Simulation summary

HSE06 gives Ir7Cd [Fm-3m] a mean atomic volume of 14 Å3/atom.

MACE-MPA-0 (machine-learned potential) predicts that Ba7Y3S2 [Cmmm] has a mean atomic volume of 47 Å3/atom.

rev-vdW-DF2 predicts that VHfCN [R3m] (+0.75% uniaxial strain along [1-100]) has a density of states within about 0.2 eV of the Fermi energy of 0.460 states/eV per atom and a Fermi velocity averaged over the Fermi surface of 3.905 10⁵ m/s.

HSE06 gives Nb7Ge [Pm-3] a calculated electronic band gap of 0.0 eV.

r²SCAN gives Pt2NiAg3 [C2/m] a ρ_calc of 13.99 g cm⁻³, an average nearest-neighbor distance ⟨dNN⟩ of 2.696 Å, a lattice parameter a of 9.522 Å, a unit-cell edge length b of 2.779 Å, a lattice parameter c of 7.688 Å and a conventional unit cell angle β of 115.6 degrees.

HSE06 predicts that FeSnPb [Ima2] (spins alternating (100) planes) has a density of states within about 0.4 eV of the Fermi energy of 0.443 states/eV per atom, a largest atomic spin magnetic moment of 3.162 μ_B and an E − EFM (reference started ferromagnetic) of 239.7 meV per Fe atom.

PBEsol+DMFT predicts that TaTiRu2 [P4/mmm] has a largest long-lived d-shell local moment in the paramagnetic state of 0.135 μ_B, a highest instantaneous on-site magnetic moment of the d electrons of 1.567 μ_B and a quasiparticle mass enhancement of 1.148.

r2SCAN+SOC gives VCu [P4/mmm] (on the lattice of VNi) a density of states within about 0.2 eV of the Fermi energy of 1.008 states/eV per atom.

PBEsol gives strontium titanium oxide (SrTiO3) [Amm2] a calculated electronic band gap of 1.9 eV. Experiment gives SrTiO3 (Pm-3m) a band gap of 3.2 eV (bulk).

HSE06@PBE gives SrC2 [P-1] a calculated Eg^dir of 3.835 eV.

PET-OMat-S (machine-learned potential) gives CaZrSiGeO7 [P1] (-1.6% biaxial strain in the (001) plane) an energy difference ΔE with respect to the unstrained lattice of 4.449 meV/atom and a direction-averaged in-plane stress σip (positive for tension) of -3.376 GPa.

r²SCAN gives CrMn2Ir [Fm-3m] (remark: doubtful: the run may have ended in a false, metastable or unconverged electronic or spin state) a net magnetization of 2.8 μ_B/atom.